Computed values

| compound | symmetry | case | theory | remark | electron affinity [eV] |
|---|---|---|---|---|---|
| inverse trirutile Cr₂WO₆ (100) surface | P4₂/mnm, #136 | 4.6 Å thick | r²SCAN | not the ground state | 5.12 |
| BiInSb2Se6 | Cm | sheet, 2 layers | HSEsol | doubtful | 4.65 |
| Y2PtAs2 | - | (11-20) film, about 8 Å thick (on the ordered crystal's own axes), with Pd for the outermost Pt | HISS | - | 3.39 |
| InGaAl3As5 | Cm | (010) surface, 6.1 Å film | r²SCAN | - | 4.80 |
| tetragonal In₃GaP₄ (100) surface | I4̄2m, #121 | 11.5 Å thick | PBEsol | - | 4.03 |
| tetragonal SrZn₂P₂ (101) surface | I4/mmm, #139 | 11.2 Å thick | r²SCAN | - | 3.64 |
| Bi₄Sb₂S₂Te₇ | - | two-dimensional crystal | HSE06 | doubtful | 4.53 |
| InScO3 | R3m | (11-20) surface, 5.1 Å film | LDA | - | 4.26 |